{"formula": "Al3Se2S2", "sg": "C2/m, #12", "xc": "PBEsol", "theoretical energy band gap [eV]": 0.0}
{"formula": "BaSrMgAs2", "sg": "Cm, #8", "xc": "PBEsol", "formation energy [eV per atom]": -1.1}
{"formula": "K2SrCdBiSb", "sg": "I212121", "xc": "r²SCAN", "lowest optical phonon frequency at Γ (imaginary shown as negative) [cm^-1]": 44.62}
{"formula": "BaMgSe2", "sg": "Cm, #8", "xc": "DSH", "theoretical energy band gap [eV]": 3.2}
{"formula": "strontium hafnate (SrHfO3)", "sg": "R-3c, #167", "case": "with the lattice vectors of SrTiO3", "experimental value": "unstrained SrHfO3 (cubic perovskite, Pm-3m): band gap = 6.1 eV", "xc": "HSE06", "theoretical energy band gap [eV]": 6.2}
{"formula": "tetragonal diiron boride", "experimental value": "saturation moment per atom = 1.27 μB (extrapolated to 0 K)", "xc": "HISS", "net spin moment [Bohr magnetons per atom]": 1.7}
{"formula": "MgCdGe2As4", "sg": "I-4, #82", "case": "ε = +2% along [100], all other strain components zero", "xc": "PBEsol", "strain energy per atom [meV/atom]": 2.630, "tension-positive uniaxial stress [GPa]": 1.688}
{"formula": "zinc peroxide (ZnO2)", "sg": "Pa-3, #205", "case": "(110)-plane biaxial strain: +1%", "xc": "GW (G0W0 from HSE06)", "theoretical lowest direct bandgap [eV]": 5.655}